Task: estimate the rSCAN result for YScIn₂N₄ (C2, no. 5) (remark: doubtful: it includes the strain energy of another functional's geometry).
Answer: E − E(Pmm2 order, 46% unlike pairs) 8.477 meV atom⁻¹